Formula	Symmetry	Case	Method	Result
CrBi₄Te₇	C2/m	+0.8% (010) biaxial strain	PBEsol+DMFT	largest screened d-shell local moment in the paramagnetic phase 4.013 μB; largest equal-time local magnetic moment of any d shell 4.134 μB
Sc₂TaCo₂	Cmmm	-	PBEsol+DMFT	largest screened d-shell local moment in the paramagnetic phase 0.321 μB; largest equal-time local magnetic moment of any d shell 1.469 μB; mass enhancement factor 1.300
Hf₃NbO₈	Cmmm	under uniaxial strain of -2% in the [001] direction	PBEsol+DMFT	largest screened d-shell local moment in the paramagnetic phase 0.935 μB; largest equal-time local magnetic moment of any d shell 1.482 μB
Cu2Sb-type MnAlGe	P4/nmm	under uniaxial strain of -0.5% in the [100] direction	PBEsol+DMFT	largest screened d-shell local moment in the paramagnetic phase 1.801 μB; largest equal-time local magnetic moment of any d shell 2.486 μB
VCrGaC	P63mc	-	PBEsol+DMFT	largest screened d-shell local moment in the paramagnetic phase 0.329 μB; largest equal-time local magnetic moment of any d shell 1.955 μB; mass enhancement factor 1.272
V₂Cu₃Ni₃	Pmmm	ε = +3.6% along [010], all other strain components zero	PBEsol+DMFT	largest screened d-shell local moment in the paramagnetic phase 2.148 μB; largest equal-time local magnetic moment of any d shell 2.693 μB
FeSn₂	I4/mcm	-	PBEsol+DMFT	largest screened d-shell local moment in the paramagnetic phase 1.180 μB; largest equal-time local magnetic moment of any d shell 2.007 μB; mass enhancement factor 3.179
MnCo₂Pt₈	C2/m	-	PBEsol+DMFT	largest screened d-shell local moment in the paramagnetic phase 3.810 μB; largest equal-time local magnetic moment of any d shell 3.936 μB
Co₂Pd₃Mn₄	C2/m	-	PBEsol+DMFT	largest screened d-shell local moment in the paramagnetic phase 3.604 μB; largest equal-time local magnetic moment of any d shell 3.750 μB
MgTi₂N	C2/m	-	PBEsol+DMFT	largest screened d-shell local moment in the paramagnetic phase 0.148 μB; largest equal-time local magnetic moment of any d shell 1.581 μB; mass enhancement factor 1.220
VMo2PtSe8	P2/m	-	PBEsol+DMFT	largest screened d-shell local moment in the paramagnetic phase 1.432 μB; largest equal-time local magnetic moment of any d shell 2.185 μB; mass enhancement factor 2.379
Fe5Co6In	Immm	+0.8% biaxial strain in the (001) plane	PBEsol+DMFT	largest screened d-shell local moment in the paramagnetic phase 2.463 μB; largest equal-time local magnetic moment of any d shell 2.702 μB
Fe₄Pd₃Ni	I4/mmm	+0.8% (001) biaxial strain	PBEsol+DMFT	largest screened d-shell local moment in the paramagnetic phase 2.615 μB; largest equal-time local magnetic moment of any d shell 2.811 μB
Cr₃GaC₂	P6₃/mmc	under uniaxial strain of +1% in the [11-20] direction	PBEsol+DMFT	largest screened d-shell local moment in the paramagnetic phase 0.549 μB; largest equal-time local magnetic moment of any d shell 1.984 μB; mass enhancement factor 1.484
RuAl₂	I4/mmm	under uniaxial strain of -2% in the [110] direction	PBEsol+DMFT	largest screened d-shell local moment in the paramagnetic phase 0.000 μB; largest equal-time local magnetic moment of any d shell 1.376 μB; mass enhancement factor 1.088
Ta₂MoPd₉	P4/mmm	-	PBEsol+DMFT	largest screened d-shell local moment in the paramagnetic phase 3.321 μB; largest equal-time local magnetic moment of any d shell 3.562 μB
Co₄Ga	I4/m	-	PBEsol+DMFT	largest screened d-shell local moment in the paramagnetic phase 0.559 μB; largest equal-time local magnetic moment of any d shell 1.529 μB; mass enhancement factor 1.938
TaNi3	Pmmn	-1% uniaxial strain along [100]	PBEsol+DMFT	largest screened d-shell local moment in the paramagnetic phase 0.061 μB; largest equal-time local magnetic moment of any d shell 1.035 μB; mass enhancement factor 1.260
SrFeSn2Ge	I4mm	-	PBEsol+DMFT	largest screened d-shell local moment in the paramagnetic phase 0.952 μB; largest equal-time local magnetic moment of any d shell 1.960 μB; mass enhancement factor 1.731
MgSc₂Fe	P4/mmm	-	PBEsol+DMFT	largest screened d-shell local moment in the paramagnetic phase 0.202 μB; largest equal-time local magnetic moment of any d shell 1.662 μB; mass enhancement factor 1.157
VPt2S6	P-3m1	-	PBEsol+DMFT	largest screened d-shell local moment in the paramagnetic phase 1.018 μB; largest equal-time local magnetic moment of any d shell 1.971 μB; mass enhancement factor 1.827
Ni₃AgCu₂	P3m1	-	PBEsol+DMFT	largest screened d-shell local moment in the paramagnetic phase 0.346 μB; largest equal-time local magnetic moment of any d shell 1.020 μB; mass enhancement factor 2.393
ZrRuCoGe	F-43m	-	PBEsol+DMFT	largest screened d-shell local moment in the paramagnetic phase 0.668 μB; largest equal-time local magnetic moment of any d shell 1.499 μB; mass enhancement factor 1.987
Co2AlSi2	P-3m1	-	PBEsol+DMFT	largest screened d-shell local moment in the paramagnetic phase 0.000 μB; largest equal-time local magnetic moment of any d shell 1.285 μB; mass enhancement factor 1.185
Ir₃Ru₄	Imm2	-	PBEsol+DMFT	largest screened d-shell local moment in the paramagnetic phase 0.133 μB; largest equal-time local magnetic moment of any d shell 1.585 μB; mass enhancement factor 1.131
ZrNiAs	Cmcm	-	PBEsol+DMFT	largest screened d-shell local moment in the paramagnetic phase 0.063 μB; largest equal-time local magnetic moment of any d shell 1.043 μB; mass enhancement factor 1.111
CTi₂	P-3m1	-	PBEsol+DMFT	largest screened d-shell local moment in the paramagnetic phase 0.108 μB; largest equal-time local magnetic moment of any d shell 1.561 μB; mass enhancement factor 1.135
TiFe₄Zn	F-43m	-	PBEsol+DMFT	largest screened d-shell local moment in the paramagnetic phase 0.922 μB; largest equal-time local magnetic moment of any d shell 1.959 μB; mass enhancement factor 2.293
CrAu₇	P4/mmm	-	PBEsol+DMFT	largest screened d-shell local moment in the paramagnetic phase 4.441 μB; largest equal-time local magnetic moment of any d shell 4.507 μB
Ti3Co5	Cmmm	-	PBEsol+DMFT	largest screened d-shell local moment in the paramagnetic phase 0.313 μB; largest equal-time local magnetic moment of any d shell 1.616 μB; mass enhancement factor 1.494
B2 CoGa	-	ε = +3.6% along [001], all other strain components zero	PBEsol+DMFT	largest screened d-shell local moment in the paramagnetic phase 0.231 μB; largest equal-time local magnetic moment of any d shell 1.388 μB; mass enhancement factor 1.569
Zr₂CrAg	P4/mmm	-2% (001) biaxial strain	PBEsol+DMFT	largest screened d-shell local moment in the paramagnetic phase 0.582 μB; largest equal-time local magnetic moment of any d shell 2.026 μB; mass enhancement factor 1.272